First-principles data

crystal & case & theory & remark & reaction barrier measured from the adsorbed reactant [eV] \\
\hline
RhF6* → RhF5* + F* elementary reaction on Si-terminated MnP-type RhSi ((011) facet, axes b < a < c) with an Cl precoverage of 7.6 per nm² & in-plane cell area 1.58 nm² & optB88-vdW//rev-vdW-DF2 & the same calculation in rev-vdW-DF2 missed its lab check on clean surfaces' barriers; the layer rearranges into a higher form than its reference, and a lower one may exist; an adsorbed state may be short-lived; it may split as it lands & 0.22 \\